Within hybrid DFT (HSE06), rhombohedral BiAl(BO3)2 (#167) is found to have a computed least direct gap of 5.54 eV and a computed band gap with spin-orbit coupling of 4.45 eV.
Within DFT (r2SCAN), rhombohedral CsY2ThAs2Te2 (#166) is found to have a magnetic moment of 0.00 μB per atom.
Within DFT (r2SCAN), Y2GaSn (P21/m) is found to have a magnetic moment of 0.00 μB per atom.
hexagonal Ti8CrB18 (#191) was studied in DFT (r2SCAN) (remark: the magnetic order is undecided), where its largest atomic moment equals 1.74 μB, its magnetisation equals 0.09 T, its size of the spin polarisation at Fermi level equals 33 % and its lead of parallel spins over the best other order equals 1 meV per magnetic atom.
Within hybrid DFT (HSE06), tetragonal KNa3B32P36 (#115) is found to have a computed band gap of 2.04 eV.
MgRe2N4 (Pnnm) was studied in r²SCAN+rVV10, where its density equals 10.13 g/cm³, its energy above competing phases equals -221 meV/atom and its cohesive energy equals 5.87 eV/atom.
Within r²SCAN+rVV10, triclinic K9Hg5TlTe5 (#1) is found to have a magnetic moment of 0.00 μB per atom.
orthorhombic InS (#58) was studied in DD-r²SCANH with spin-orbit coupling, where its computed band gap equals 2.49 eV. Measurements on InS (Pnnm) find a band gap of 2.07 eV (β, orthorhombic, indirect).
Within DFT (r2SCAN), rhombohedral InAlO3 (#161) is found to have a density of 6.20 g/cm³ and a cohesive energy of 5.42 eV/atom.
Within r²SCAN+rVV10, monoclinic Rb2SeS4 (#5) is found to have a volume of 33.1 Å³ per atom.
Within DFT (r2SCAN), tetragonal Li4SrO (#129) is found to have a volume of 19.6 Å³ per atom.
Within r²SCAN+rVV10, guanajuatite (Bi2Se3) is found to have a shear modulus of 10 GPa and a Young's modulus of 29 GPa. Measurements on Bi2Se3 (R-3m) find a Young's modulus of 58.6 GPa (film, polycrystalline, (00l)-textured, nanoindentation).
Within RPBE, the monoclinic Ta6Ga2Ge9As(001) surface (#5) (remark: on (001), next to Ta) is found to have a barrier to splitting gaseous N2 in RPBE of 1.27 eV, a barrier to splitting adsorbed N2 in RPBE of 1.87 eV and a transition-state energy for splitting N2 in RPBE of 1.27 eV.
Within RPA, on RPBE's structures, the trigonal Pt3GeBi5(0001) surface (#157) is found to have an adsorption energy of OH in the RPA of -0.22 eV, an adsorption energy of O in the RPA of 0.77 eV and an adsorption energy of O less that of OH in the RPA of 0.99 eV.
Within DFT (r2SCAN), orthorhombic YBiO3 (#62) is found to have a magnetic moment of 0.00 μB per atom.
Within r²SCAN+U, TaV2O6 (P1) is found to have a largest atomic moment of 1.46 μB, a magnetisation of 0.00 T and a lead of parallel spins over the best other order of -2 meV per magnetic atom.
tetragonal Nb4N3 was studied in DFT (r2SCAN), where its computed band gap equals 0.00 eV. When NbN0.75 (alloy) is measured, the band gap is 0 eV (metallic, no gap).
Nb24As17S10 (Cm) was studied in DFT (r2SCAN), where its shear modulus equals 91 GPa and its Young's modulus equals 225 GPa.
trigonal InPa2O6 (#164) was studied in r²SCAN+rVV10, where its bulk modulus equals 125 GPa.
Within r²SCAN+rVV10, the orthorhombic Mg2In12Sn10PTe23(010) surface (#44) is found to have a surface energy of 0.38 J/m².
Within hybrid DFT (HSE06), rock-salt BaTe (#225) is found to have a magnetic moment of 0.00 μB per atom.
Within band alignment in G0W0 (on r²SCAN's bands), the cubic GaBH4(210) surface (#216) (remark: the crystal distorts in a learned potential) is found to have an ionisation energy by G0W0 at the most stable face of 7.63 eV and an electron affinity by G0W0 at the most stable face of 2.24 eV.
Within DFT (r2SCAN), a neutral Sc vacancy in ScSeS (P21/c) is found to have a change of the net moment by a vacancy of 0.00 μB.
Within PET-MAD, on structures that it relaxed and DFT didn't, the orthorhombic Ru3GaGe2(131) surface (#65) (remark: on (131), C next to Ru, O to Ge and Ru) is found to have a barrier to splitting gaseous CO by a learned potential, which relaxed the structures of 1.30 eV.